Simulation summary

At the r2SCAN with spin–orbit coupling level, orthorhombic AuLaBaTe2Se (Cmcm) (remark: The undoped crystal's own electrons and holes change the coefficient by 10 μV/K or more up to 10¹⁸ per cm³ at 900 K, and the second set's often at heavier doping and lower temperature too. Those values hang on the gap, and on giving electrons and holes the same relaxation time. r2SCAN usually makes a gap too narrow. HSE06 gives these bands a gap of 1.31 eV) shows an intrinsic conductivity normalised by the relaxation time τ at 600 K of 9.7e-05 ×10¹⁸ per Ω m s and an intrinsic conductivity normalised by the relaxation time τ at 900 K of 0.0064 ×10¹⁸ per Ω m s.
At the r2SCAN with spin–orbit coupling level, ilmenite-type TiSnO3 (R-3) shows an intrinsic conductivity normalised by the relaxation time τ at 900 K of 0.0074 ×10¹⁸ per Ω m s.